Computed values

| formula | symmetry | case | functional | mean nearest-neighbor separation [angstrom] | avg. 1NN shell distance (Br site) [angstrom] |
|---|---|---|---|---|---|
| Au2RbCsBr2F4 | No. 8 | in the unit cell of CsRbAu2Cl2F4 | GGA-PBEsol | 2.274 | 2.378 |